{"compound": "Na6Sn2(BO3)4(SO4)", "space_group": "Fd-3", "system": "(100) surface", "method": "DFT (r2SCAN)", "surface energy [J/m2]": 1.31}
{"compound": "La2ThScNi4", "space_group": "Pm", "method": "DFT (r2SCAN)", "bulk modulus [GPa]": 76}